According to r²SCAN+U, CrTiGeO₆ (P4₂nm, tetragonal) has a density of 5.08 g/cm³.
At the r²SCAN+U shifted to the HSE06 gap level, orthorhombic V<sub>3</sub>O<sub>5</sub>B (P2<sub>1</sub>2<sub>1</sub>2) shows a theoretical onset above band gap of 0.03 eV, an onset of direct absorption at 10 per μm of 1.31 eV, a direct absorption at 589 nm of 7.0 per μm and an efficiency of an ideal solar cell 0.5 μm thick by direct absorption of 31.6 %.
At the hybrid DFT (HSE06) level, triclinic C<sub>12</sub>H<sub>14</sub>ClN<sub>5</sub>O<sub>4</sub> (P-1) shows a theoretical least direct gap of 3.93 eV and a theoretical band gap with spin-orbit coupling of 3.82 eV.
According to DFT (r2SCAN), BaSrAu₂P₂ (#164) has an elastic constant (C11) of 143 GPa, an elastic constant (C12) of 46.0 GPa, an elastic constant (C13) of 37.0 GPa, an elastic constant (C33) of 93.4 GPa, an elastic constant (C44) of 34.3 GPa and an elastic constant (C14) of 4.0 GPa.
At the DFT (r2SCAN) level, tetragonal WV<sub>2</sub>Si<sub>2</sub> (P4/mbm) shows a field gradient Vzz (Si) of -2.20 ×10²¹ V/m² and a field gradient's asymmetry (Si) of 0.00.
According to DFT (r2SCAN), orthorhombic Pt<sub>3</sub>La<sub>2</sub> (Immm) has a wavelength (dip in reflectance) of 510 nm and a reflectance (dip in reflectance) of 43 %.
According to DFT (r2SCAN), tetragonal PtIr<sub>2</sub>Mn (P4/mmm) has a states at the Fermi level per eV per atom of its element (Mn 3d) of 0.36, a states at the Fermi level per eV per atom of its element (Ir 5d) of 0.83 and a states at the Fermi level per eV per atom of its element (Pt 5d) of 0.38.
At the r²SCAN+rVV10 level, C5H10BrN3O (P-1) shows an electrons per atom (filled shells, N 2p) of 3.6, a band centre from the valence band top (filled shells, N 2p) of -5.95 eV, an electrons per atom (filled shells, Br 4p) of 5.7 and a band centre from the valence band top (filled shells, Br 4p) of -1.65 eV.
According to DFT (r2SCAN), tetragonal Pd<sub>5</sub>PaLi<sub>2</sub> (I4/mmm) has a field gradient Vzz (Li) of -0.04 ×10²¹ V/m².
At the DFT (r2SCAN) level, tetragonal GaPt<sub>4</sub>La<sub>2</sub>Sb<sub>3</sub> (P-4m2) shows a permittivity at 633 nm (ε1) of 2.7 and a permittivity at 633 nm (ε2) of 17.
At the DFT (r2SCAN) level, TiFeSi (Amm2) shows a largest spin moment within a sphere of 2.00 μB and a best other order less best altermagnet of -27 meV per magnetic atom.
According to DFT (r2SCAN), tetragonal AuPt<sub>2</sub>Sr<sub>5</sub> (I4/mcm) has a shear modulus of 13.7 GPa, a Young's modulus of 36.4 GPa, a Poisson ratio of 0.33, a density of 6.80 g/cm³, a hydrostatic bulk modulus of 35.7 GPa and a universal anisotropy index of 0.45.
According to DFT (r2SCAN), Sr5GaSi2 (I4/mcm) has a formation energy of -0.45 eV/atom.
According to DFT (r2SCAN), tetragonal Al<sub>8</sub>Mn<sub>4</sub>Yb (I4/mmm) has a sizes of spin moments (with spin-orbit coupling, Mn) of 2.78 μB.
According to r²SCAN+U, monoclinic CoLi<sub>3</sub>NaTeO<sub>6</sub> (C2) has an elastic constant (C11) of 206 GPa, an elastic constant (C12) of 68.7 GPa, an elastic constant (C13) of 35.8 GPa, an elastic constant (C22) of 200 GPa, an elastic constant (C23) of 28.2 GPa and an elastic constant (C33) of 182 GPa.
At the r²SCAN+U level, ScTiO3 (R-3) shows a hole mass (in the ab plane) of 9.6 m_e.
According to r²SCAN+rVV10, hexagonal MoW<sub>3</sub>Se<sub>4</sub>S<sub>4</sub> (P-6m2) has an electrons per atom (filled shells, S 3p) of 4.3 and a band centre from the valence band top (filled shells, S 3p) of -4.25 eV.
At the hybrid DFT (HSE06) level, TbDyCl3 (C2/m) (remark: 4f levels left out) shows a theoretical band gap of 1.25 eV.
According to DFT (r2SCAN), orthorhombic PdSr<sub>2</sub>Ge<sub>3</sub> (Fmmm) has a permittivity at 633 nm (ε1) of 4.8 and a permittivity at 633 nm (ε2) of 12.
At the r²SCAN with spin–orbit coupling level, trigonal PtAgIO<sub>6</sub> (P-31c) shows a valence spin splitting of 0.00 meV, a valence spin splitting coefficient α of 0.00 eV Å, a conduction spin splitting of 0.00 meV and a conduction spin splitting coefficient α of 0.00 eV Å.
According to DFT (r2SCAN), tetragonal RhFeCuS<sub>4</sub> (P4<sub>1</sub>22) has a field gradient Vzz (Rh) of -2.45 ×10²¹ V/m² and a field gradient's asymmetry (Rh) of 0.23.
At the DFT (r2SCAN) level, tetragonal SnRu<sub>4</sub>Y<sub>5</sub> (P4/mmm) shows an interband ε2 (0.5 eV) of 54, an interband ε2 (0.75 eV) of 30, an interband ε2 (1 eV) of 35, an interband ε2 (1.25 eV) of 21, an interband ε2 (1.5 eV) of 17 and an interband ε2 (2 eV) of 14.
According to DFT (r2SCAN), Sc4C2SeS (P-6m2) has a bulk over shear modulus of 1.38, a longitudinal sound speed of 7.83 km/s, a transverse sound speed of 4.76 km/s, a mean sound speed of 5.26 km/s, a Debye temperature of 623 K and a minimum lattice thermal conductivity of 1.5 W/(m K).
According to r²SCAN with spin–orbit coupling, triclinic TlHSeO<sub>3</sub> (P-1) has a valence spin splitting of 0.00 meV, a valence spin splitting coefficient α of 0.00 eV Å, a conduction spin splitting of 0.00 meV and a conduction spin splitting coefficient α of 0.00 eV Å.